Relaxed structures from a DFT study of the reaction H2O2* → 2 OH* on Mo(110) precovered with 1.7 PhEt per nm²

They can include metastable forms and reference structures, such as a clean host or a free molecule. Learned potentials proposed many of the starting structures, and made any amorphous part.

A slab (C24H30Mo100), relaxed in rev-vdW-DF2 with the first 50 atoms held:
154
Lattice="13.6343 0 0 -4.5448 12.8545 0 0 0 25" pbc="T T F"
Mo 0 0 6
Mo 2.727 0 6
Mo 5.454 0 6
Mo 8.181 0 6
Mo 10.907 0 6
Mo -0.909 2.571 6
Mo 1.818 2.571 6
Mo 4.545 2.571 6
Mo 7.272 2.571 6
Mo 9.998 2.571 6
Mo -1.818 5.142 6
Mo 0.909 5.142 6
Mo 3.636 5.142 6
Mo 6.363 5.142 6
Mo 9.089 5.142 6
Mo -2.727 7.713 6
Mo 0 7.713 6
Mo 2.727 7.713 6
Mo 5.454 7.713 6
Mo 8.181 7.713 6
Mo -3.636 10.284 6
Mo -0.909 10.284 6
Mo 1.818 10.284 6
Mo 4.545 10.284 6
Mo 7.272 10.284 6
Mo 0.909 1.286 8.226
Mo 3.636 1.286 8.226
Mo 6.363 1.286 8.226
Mo 9.089 1.286 8.226
Mo 11.816 1.286 8.226
Mo 0 3.856 8.226
Mo 2.727 3.856 8.226
Mo 5.454 3.856 8.226
Mo 8.181 3.856 8.226
Mo 10.907 3.856 8.226
Mo -0.909 6.427 8.226
Mo 1.818 6.427 8.226
Mo 4.545 6.427 8.226
Mo 7.272 6.427 8.226
Mo 9.999 6.427 8.226
Mo -1.818 8.998 8.226
Mo 0.909 8.998 8.226
Mo 3.636 8.998 8.226
Mo 6.363 8.998 8.226
Mo 9.089 8.998 8.226
Mo -2.727 11.569 8.226
Mo 0 11.569 8.226
Mo 2.727 11.569 8.226
Mo 5.454 11.569 8.226
Mo 8.181 11.569 8.226
Mo 10.917 0 10.437
Mo -0.895 2.572 10.437
Mo 4.549 2.563 10.444
Mo 9.092 5.122 10.45
Mo 6.373 5.15 10.45
Mo -2.722 7.704 10.435
Mo -0.892 10.286 10.447
Mo 4.549 10.279 10.435
Mo -1.82 12.839 10.448
Mo -0.003 0.011 10.461
Mo 5.441 -0.001 10.461
Mo 8.177 0.003 10.476
Mo 1.831 2.557 10.471
Mo 7.263 2.59 10.452
Mo 10.016 2.566 10.469
Mo 3.645 5.13 10.463
Mo 11.802 5.14 10.461
Mo 0.889 5.152 10.455
Mo -0.006 7.726 10.463
Mo 2.734 7.707 10.451
Mo 5.461 7.711 10.461
Mo 8.192 7.701 10.463
Mo 1.828 10.276 10.464
Mo 7.252 10.289 10.451
Mo 9.996 10.286 10.477
Mo 0.923 1.27 12.585
Mo 9.064 1.302 12.577
Mo 0.011 3.837 12.573
Mo 10.937 3.847 12.586
Mo 2.682 3.897 12.604
Mo 8.195 3.854 12.586
Mo 1.86 6.418 12.594
Mo 4.541 6.436 12.595
Mo 7.268 6.426 12.577
Mo 0.938 8.97 12.596
Mo 3.647 8.991 12.585
Mo 6.374 8.981 12.591
Mo 9.065 9.012 12.582
Mo 2.738 11.533 12.579
Mo -2.702 11.578 12.571
Mo 0.022 11.555 12.574
Mo 3.659 1.288 12.689
Mo 11.824 1.266 12.688
Mo 5.448 3.846 12.687
Mo -0.872 6.399 12.743
Mo 10.02 6.42 12.681
Mo -1.799 8.979 12.682
Mo 5.478 11.565 12.693
Mo 6.401 1.258 12.752
Mo 8.216 11.547 12.753
C 10.177 0.434 14.586
C 3.887 3.101 14.584
C 10.272 8.265 14.578
H 9.289 1.062 14.837
C 6.329 2.898 14.82
H 2.997 3.727 14.844
C -0.924 8.028 14.838
H 9.386 8.893 14.834
C 6.664 11.069 14.849
C 12.629 0.265 14.899
C 4.89 0.86 14.909
C 11.459 1.085 14.872
C 6.214 1.449 14.938
C 3.716 1.675 14.875
C 5.174 3.764 14.86
C 11.246 6.01 14.899
C -1.058 6.582 14.936
C 10.082 6.839 14.867
C -2.067 8.908 14.858
C 7.986 11.672 14.943
C 5.455 11.854 14.869
H -0.068 0.712 15.249
H 7.284 3.332 15.155
H 11.138 4.977 15.25
H 0.036 8.449 15.172
H 6.582 10.025 15.184
H -2.687 10.95 15.197
H 3.327 11.77 15.217
H 2.794 1.319 15.339
H 11.478 2.073 15.336
H 4.44 5.734 15.323
H 9.158 6.498 15.338
H 0.254 12.681 15.261
H 7.011 0.902 15.447
H -0.25 6.011 15.398
H 8.775 11.114 15.452
H 6.18 5.52 15.57
H 4.193 10.279 15.586
H -0.993 10.612 15.572
C 5.203 5.021 15.7
C -2.011 10.193 15.655
C 4.264 11.378 15.669
C -2.386 9.996 17.13
C 4.336 11.797 17.144
H 8.919 0.039 17.244
C 4.946 4.734 17.186
H 10.224 9.605 17.231
H 3.96 4.267 17.333
H 5.707 4.048 17.59
H -1.704 9.277 17.61
H 5.24 11.387 17.621
H -2.328 10.946 17.683
H 3.459 11.434 17.701
H 4.974 5.662 17.777
